First-principles data

amorphous phase of In-Ga-Zn-O with 3:2:1 cation stoichiometry, O atom (bonded to 2 In and 1 Ga; 3.03 Å from the defect) at interstitial H (charge -1; as a hydroxyl; nearest metals Ga at 2.3 Å, In at 2.5 Å, Ga at 2.5 Å, In at 2.6 Å and In at 2.9 Å) by r²SCAN (remark: not checked against measurements; a learned potential made the glass; metals trap two of the electrons, and in HSE06 such forms are almost never as stable as charge +1; includes a lasting rearrangement of the glass; without the cell's charged background, about 0.2 eV higher per unit of positive charge; with the core hole its sign may differ) => initial-state O 1s binding-energy shift (relative to its element's mean in the defect-free film) -0.51 eV, initial-state O 1s binding-energy shift (relative to the same atom without the defect) -0.14 eV
amorphous In-Ga-O with In:Ga = 3:1, O atom (bonded to 1 In and 2 Ga; 3.34 Å from the defect) at an O vacancy (charge 0; the missing O was bonded to 3 In and 1 Ga; nearest metals In at 1.5 Å, In at 2.4 Å, Ga at 2.5 Å, In at 2.6 Å and In at 2.8 Å) by r²SCAN (remark: not checked against measurements; a learned potential made the glass; it may ionize in a larger cell; includes a lasting rearrangement of the glass; with the core hole its sign may differ) => initial-state O 1s binding-energy shift (relative to its element's mean in the defect-free film) -0.07 eV, initial-state O 1s binding-energy shift (relative to the same atom without the defect) 0.08 eV
amorphous phase of In-Ga-Zn-O with 1:4:1 cation stoichiometry, O atom (bonded to 1 In and 2 Ga; 2.63 Å from the defect) at an O vacancy (charge 0; the missing O was bonded to 1 In and 3 Ga; nearest metals Ga at 1.5 Å, Ga at 2.0 Å, Ga at 2.4 Å, In at 2.5 Å and Ga at 3.2 Å) by r²SCAN (remark: not checked against measurements; a learned potential made the glass; with the core hole its sign may differ) => initial-state O 1s binding-energy shift (relative to its element's mean in the defect-free film) 0.19 eV, initial-state O 1s binding-energy shift (relative to the same atom without the defect) 0.14 eV
amorphous Ga-Zn-O with Ga:Zn = 1:1, O atom (bonded to 1 Ga and 2 Zn; 3.09 Å from the defect) at interstitial H (charge -1; as H on metal; nearest metals Zn at 1.6 Å, Zn at 1.8 Å, Ga at 2.8 Å, Zn at 2.9 Å and Zn at 2.9 Å) by r²SCAN (remark: not checked against measurements; a learned potential made the glass; usually not the lowest form at this charge; without the cell's charged background, about 0.2 eV higher per unit of positive charge; with the core hole its sign may differ) => initial-state O 1s binding-energy shift (relative to its element's mean in the defect-free film) -0.31 eV, initial-state O 1s binding-energy shift (relative to the same atom without the defect) -0.10 eV
amorphous In-Ga-O with In:Ga = 1:2, O atom (bonded to 2 In and 2 Ga; 3.32 Å from the defect) at interstitial H (charge +1; as a hydroxyl; nearest metals Ga at 2.3 Å, In at 2.7 Å, Ga at 3.1 Å, In at 3.3 Å and Ga at 3.3 Å) by r²SCAN (remark: not checked against measurements; a learned potential made the glass; without the cell's charged background, about 0.2 eV higher per unit of positive charge; with the core hole its sign may differ) => initial-state O 1s binding-energy shift (relative to its element's mean in the defect-free film) 0.37 eV, initial-state O 1s binding-energy shift (relative to the same atom without the defect) 0.05 eV
amorphous phase of In-Ga-Zn-O with 2:1:2 cation stoichiometry, O atom (bonded to 2 In and 2 Ga; 3.41 Å from the defect) at interstitial H (charge +1; as a hydroxyl; nearest metals Zn at 2.5 Å, Zn at 2.5 Å, Ga at 2.5 Å, In at 2.7 Å and In at 3.2 Å) by r²SCAN (remark: not checked against measurements; a learned potential made the glass; without the cell's charged background, about 0.2 eV higher per unit of positive charge; with the core hole its sign may differ) => initial-state O 1s binding-energy shift (relative to its element's mean in the defect-free film) 0.17 eV, initial-state O 1s binding-energy shift (relative to the same atom without the defect) -0.01 eV
amorphous Ga-Zn-O with Ga:Zn = 5:1, O atom (bonded to 4 Ga; to 3 Ga without the defect; 3.85 Å from the defect) at an O vacancy (charge +2; the missing O was bonded to 2 Ga and 1 Zn; nearest metals Ga at 1.6 Å, Ga at 2.4 Å, Zn at 2.8 Å, Ga at 3.4 Å and Ga at 3.6 Å) by r²SCAN (remark: not checked against measurements; a learned potential made the glass; without the cell's charged background, about 0.2 eV higher per unit of positive charge; with the core hole its sign may differ) => initial-state O 1s binding-energy shift (relative to its element's mean in the defect-free film) 0.12 eV, initial-state O 1s binding-energy shift (relative to the same atom without the defect) 0.19 eV
amorphous In-Zn-O with In:Zn = 1:3, O atom (bonded to 2 In and 2 Zn; 2.89 Å from the defect) at an O vacancy holding two H (charge 0; as two H on metals; the missing O was bonded to 3 In and 1 Zn; nearest metals In at 1.7 Å, Zn at 2.3 Å, In at 2.4 Å, In at 2.7 Å and In at 3.6 Å) by r²SCAN (remark: not checked against measurements; a learned potential made the glass; with the core hole its sign may differ) => initial-state O 1s binding-energy shift (relative to its element's mean in the defect-free film) -0.07 eV, initial-state O 1s binding-energy shift (relative to the same atom without the defect) -0.03 eV
amorphous In-Zn-O with In:Zn = 2:1, O atom (bonded to 4 In; 3.71 Å from the defect) at an O vacancy (charge +2; the missing O was bonded to 2 In and 2 Zn; nearest metals Zn at 2.1 Å, In at 2.4 Å, Zn at 2.5 Å, In at 2.7 Å and In at 3.2 Å) by r²SCAN (remark: not checked against measurements; a learned potential made the glass; without the cell's charged background, about 0.2 eV higher per unit of positive charge; with the core hole its sign may differ) => initial-state O 1s binding-energy shift (relative to its element's mean in the defect-free film) 0.28 eV, initial-state O 1s binding-energy shift (relative to the same atom without the defect) 0.16 eV
amorphous In-Ga-O with In:Ga = 1:1, O atom (bonded to 1 In and 2 Ga; 3.74 Å from the defect) at an O vacancy holding one H (charge +1; as H on metal; the missing O was bonded to 1 In and 2 Ga; nearest metals Ga at 1.9 Å, In at 2.3 Å, Ga at 2.8 Å, In at 3.5 Å and In at 3.6 Å) by r²SCAN (remark: not checked against measurements; a learned potential made the glass; without the cell's charged background, about 0.2 eV higher per unit of positive charge; with the core hole its sign may differ) => initial-state O 1s binding-energy shift (relative to its element's mean in the defect-free film) -0.01 eV, initial-state O 1s binding-energy shift (relative to the same atom without the defect) -0.06 eV
a-InGaZnO4 cooled at a rate of 3 × 10¹² K/s, O atom (bonded to 1 In, 2 Ga and 1 Zn; to 1 In, 1 Ga and 2 Zn without the defect; 3.98 Å from the defect) at an O vacancy (charge +2; the missing O was bonded to 2 In and 1 Ga; nearest metals In at 2.0 Å, Ga at 2.1 Å, Ga at 2.5 Å, In at 2.7 Å and Ga at 3.3 Å) by r²SCAN (remark: not checked against measurements; a learned potential made the glass; without the cell's charged background, about 0.2 eV higher per unit of positive charge; with the core hole its sign may differ) => initial-state O 1s binding-energy shift (relative to its element's mean in the defect-free film) 0.47 eV, initial-state O 1s binding-energy shift (relative to the same atom without the defect) 0.29 eV
amorphous In-Zn-O with In:Zn = 5:1, O atom (bonded to 4 In; 3.95 Å from the defect) at an O vacancy holding one H (charge +1; as H on metal; the missing O was bonded to 3 In; nearest metals In at 1.9 Å, In at 2.0 Å, In at 2.1 Å, In at 3.6 Å and In at 3.7 Å) by r²SCAN (remark: not checked against measurements; a learned potential made the glass; without the cell's charged background, about 0.2 eV higher per unit of positive charge; with the core hole its sign may differ) => initial-state O 1s binding-energy shift (relative to its element's mean in the defect-free film) 0.10 eV, initial-state O 1s binding-energy shift (relative to the same atom without the defect) 0.09 eV
amorphous phase of In-Ga-Zn-O with 1:3:2 cation stoichiometry, O atom (bonded to 2 Ga and 2 Zn; to 1 Ga and 2 Zn without the defect; 2.85 Å from the defect) at an O vacancy holding one H (charge -1; as H on metal; the missing O was bonded to 2 Ga and 2 Zn; nearest metals Ga at 1.8 Å, Zn at 2.2 Å, Ga at 2.4 Å, Zn at 3.3 Å and Ga at 3.6 Å) by r²SCAN (remark: not checked against measurements; a learned potential made the glass; metals trap two of the electrons, and in HSE06 such forms are almost never as stable as charge +1; without the cell's charged background, about 0.2 eV higher per unit of positive charge; with the core hole its sign may differ) => initial-state O 1s binding-energy shift (relative to its element's mean in the defect-free film) 0.38 eV, initial-state O 1s binding-energy shift (relative to the same atom without the defect) 0.09 eV
amorphous In-Ga-Zn oxide (In:Ga:Zn = 2:3:1), O atom (bonded to 2 In and 2 Ga; to 1 In and 2 Ga without the defect; 3.34 Å from the defect) at an O vacancy holding one H (charge +1; as H on metal; the missing O was bonded to 1 In and 2 Ga; nearest metals Ga at 1.8 Å, In at 1.9 Å, Ga at 2.8 Å, Ga at 3.3 Å and Ga at 3.4 Å) by r²SCAN (remark: not checked against measurements; a learned potential made the glass; without the cell's charged background, about 0.2 eV higher per unit of positive charge; with the core hole its sign may differ) => initial-state O 1s binding-energy shift (relative to its element's mean in the defect-free film) 0.40 eV, initial-state O 1s binding-energy shift (relative to the same atom without the defect) 0.06 eV
amorphous In-Ga oxide (In:Ga = 1:5), O atom (bonded to 1 In and 2 Ga; 3.75 Å from the defect) at interstitial H (charge +1; as a hydroxyl; nearest metals Ga at 2.3 Å, Ga at 2.5 Å, Ga at 2.5 Å, Ga at 2.7 Å and Ga at 3.2 Å) by r²SCAN (remark: not checked against measurements; a learned potential made the glass; without the cell's charged background, about 0.2 eV higher per unit of positive charge; with the core hole its sign may differ) => initial-state O 1s binding-energy shift (relative to its element's mean in the defect-free film) 0.62 eV, initial-state O 1s binding-energy shift (relative to the same atom without the defect) 0.30 eV
non-crystalline Ga2O3, O atom (bonded to 3 Ga; 3.93 Å from the defect) at interstitial H (charge +1; as a hydroxyl; nearest metals Ga at 2.4 Å, Ga at 2.4 Å, Ga at 2.6 Å, Ga at 2.7 Å and Ga at 3.4 Å) by r²SCAN (remark: not checked against measurements; a learned potential made the glass; without the cell's charged background, about 0.2 eV higher per unit of positive charge; with the core hole its sign may differ) => initial-state O 1s binding-energy shift (relative to its element's mean in the defect-free film) -0.60 eV, initial-state O 1s binding-energy shift (relative to the same atom without the defect) 0.17 eV